Within HSE06+SOC, electrons in BiCuO3 in Pnma is found to have a Seebeck coefficient S at T = 600 K and doping concentration 1e+18 cm⁻³ of -744 uV/K, a Seebeck coefficient S at T = 600 K and doping concentration 1e+19 cm⁻³ of -546 uV/K, a Seebeck coefficient S at T = 600 K and doping concentration 1e+20 cm⁻³ of -348 uV/K and a Seebeck coefficient S at T = 600 K and doping concentration 1e+21 cm⁻³ of -159 uV/K.
Holes in In2Se3 in Imm2 was studied in r2SCAN+SOC (remark: The undoped crystal's own electrons and holes change the coefficient by 10 μV/K or more up to 10¹⁸ per cm³ at 600 K and up to 10¹⁹ at 900 K, and the second set's often at heavier doping and lower temperature too. Those values, of which some even have their sign reversed, hang on the gap, and on giving electrons and holes the same relaxation time. r2SCAN usually makes a gap too narrow. HSE06 gives these bands a gap of 1.14 eV), where its Seebeck coefficient S at T = 600 K and doping concentration 1e+18 cm⁻³ equals 629 uV/K, its Seebeck coefficient S at T = 600 K and doping concentration 1e+19 cm⁻³ equals 446 uV/K, its Seebeck coefficient S at T = 600 K and doping concentration 1e+20 cm⁻³ equals 249 uV/K and its Seebeck coefficient S at T = 600 K and doping concentration 1e+21 cm⁻³ equals 72 uV/K.